First-principles data

A (1 0 0) slab of rutile titanium dioxide (4.6 Å film) was studied in rSCAN (remark: doubtful: it includes the strain energy of another functional's geometry), where its surface energy equals 0.92 J/m2. Measurements on TiO2 (rutile, P42/mnm) find a mean surface energy of 2.2 J/m² (surface enthalpy). Within LDA (VWN), a sheet of rhombohedral antimony trisulfide in R-3m (3 layers) is found to have a mean electron mass of 0.14 m_e. Within rev-vdW-DF2, In substituting for Mo (next to 3 S and 3 Te) in Mo2SSeTe2 in P3m1 (1 in 8) is found to have a substitution energy of 3.37 eV. orthorhombic ordered TiGa0.5Al0.5 in Pmmm was studied in r2SCAN, where its density of states within about 0.2 eV of the Fermi level equals 0.711 states/eV per atom. Within PET-OMat-S (machine-learned potential), a (1 0 0) slab of FeB-type titanium monosilicide in Pnma (6.5 Å film) is found to have a surface energy of 2.27 J/m2. Within PBEsol, a substitutional fluorine impurity at the hydrogen site in tetragonal MoH in P4_2/mmc (12.5% F) is found to have a lattice constant a of 3.000 Å, a lattice constant c of 4.370 Å, a mean distance from the doped site to its 4 nearest neighbours of 2.060 Å and a change in volume per atom of 6.372 %. Within HSE06, a neutral silicon vacancy (site 1 of 2) in hexagonal ordered Si0.5Ge0.5 in P6_3mc (32-atom cell) (remark: doubtful: the moment doesn't fit the electron count, so bands are partly filled on this k-mesh) is found to have a calculated gap between filled and empty levels of 0.000 eV, a net spin moment of the cell of 1 μB and a largest spin moment on one atom of 0.189 μB. Within PBE, the (110) surface of 3C-SiC in F-43m (9.2 Å film, hydrogen-capped) is found to have a calculated band gap of 2.01 eV. In the lab, bulk SiC (3C, F-43m) shows a band gap of 2.39 eV. rhombohedral indium monoselenide in R3m was studied in HSE06@PBE, where its calculated band gap equals 0.90 eV. Experiment gives it a band gap of 1.32 eV (rhombohedral, indirect). Within RPBE, the (001) surface of MnGe in P213 (4.6 Å film) is found to have a density of states within about 0.2 eV of the Fermi level of 0.594 states/eV per atom, a spin polarisation near the Fermi level of -22.32 % and a largest spin moment on one atom of 2.778 μB. orthorhombic Pt3Li3ZnGe in Pmm2 was studied in LDA, where its volume equals 13.5 Å³/atom. orthorhombic PdPtSiGe in Pmc2_1 was studied in LDA (VWN) (remark: doubtful: it includes the strain energy of another functional's geometry), where its energy of mixing from PdPtGe2 and PdPtSi2 in the Pmc21 structure equals 5.451 meV/atom. Within PBE, a neutral tin vacancy (6-fold site) in spinel tin nitride in Fd-3m (28-atom cell, Sn-rich) is found to have a defect formation energy of 7.09 eV. A (0 0 1) slab of wolframite-type scandium tantalate (7.7 Å film) was studied in PBE, where its ionization energy equals 6.47 eV. Within r2SCAN, LiCaIrH6 in F-43m is found to have a calculated widest gap near the Fermi level of 3.799 eV and a calculated gap between filled and empty levels of 3.799 eV. Within LDA, the (110) surface of ScInN2 in P4/mmm (6.8 Å film) is found to have a work function of 4.17 eV. A substitutional phosphorus impurity at the selenium site in tetradymite-type Sb2SeTe2 (under -0.8% of biaxial strain in the (0001) plane (on the ordered crystal's own axes), 1 in 7) was studied in PBE+D3(BJ), where its lattice constant a equals 4.153 Å, its lattice constant c equals 29.33 Å, its mean distance from the doped site to its 6 nearest neighbours equals 2.849 Å and its change in volume per atom equals -0.724 %. Within PET-OMAD-S (machine-learned potential), KNaY4Cu2S8 in Amm2 is found to have a volume of 21.4 Å³/atom. Within LDA, rhombohedral TaSiC2 in R3m (remark: doubtful: it includes the strain energy of another functional's geometry) is found to have an energy of formation of 0.08 eV/atom. rhombohedral ordered Sn0.25Ge0.75S1.5Se0.5 in R-3m was studied in PBE, where its energy of formation equals -0.30 eV/atom. Within PBEsol, a neutral silicon vacancy (site 1 of 10) in triclinic Ge2Si5 in P1 (28-atom cell) is found to have a mean outward shift of the defect site's first shell of neighbours of -0.555 Å and a largest shift of a host atom of 1.940 Å. Within LDA, a neutral Hf vacancy in HfZrCN in P3m1 (36-atom cell, from the pure elements) is found to have a defect formation energy of 7.03 eV. A substitutional lithium impurity at the zinc site in orthorhombic ZnGeCSe in I2_12_12_1 (12.5% Li) was studied in PBEsol, where its net spin moment of the cell equals 0.926 μB and its largest spin moment on one atom equals 0.108 μB. Within PBE, YInScAlN4 in Cm (remark: doubtful) is found to have a hole mass (harmonic mean over directions) of 2.102 m_e. A neutral tungsten vacancy (site 3 of 3) in hexagonal ordered WS1.5Se0.5 in P-6m2 (36-atom cell, from the pure elements) was studied in MACE-MPA-0+D3(BJ) (machine-learned potential), where its defect formation energy equals 4.33 eV. A sheet of AlB2N3 was studied in PBEsol, where its electron affinity equals 1.63 eV. Within LDA, a sheet of 3R-niobium disulfide (5 layers) is found to have a work function of 6.34 eV. Within PBEsol, trigonal Al5GaN6 in P31m is found to have a transverse speed of sound in a polycrystal of 5.575 km/s and an elastic Debye temperature of 838.7 K. Within HSE03, a (1 0 0) slab of tetragonal KLaTi2O6 in I-42m (5.5 Å film) is found to have a calculated band gap of 4.49 eV. Within PBEsol, monoclinic ordered Hf2.5Zr0.5AlN in Cm is found to have an energy of formation of -1.06 eV/atom. Within PET-OMat-S (machine-learned potential), a (11-20) slab of hexagonal InCu2Sb in P-6m2 (12.6 Å film) is found to have a surface energy of 0.77 J/m2. A (0001) slab of hexagonal Mg3Au in P6_3/mmc (4.3 Å film) was studied in EAM (force field), where its surface energy equals 0.44 J/m2.